Simulation summary

HSE06 run on PtAu7 (space group Fm-3m), neutral gold vacancy (VAu) (next to 12 Au), 32-atom cell, Pt-rich growth conditions (remark: doubtful: it includes the strain energy of another functional's geometry) finished: ΔE_f = 0.61 eV
r2SCAN run on Pb2HfSnO6 (space group R3), gallium replacing lead (GaPb) (site 1 of 2), 1/6 substitution finished: total magnetic moment per cell = 1.001 μB, maximum local spin moment = 0.415 μB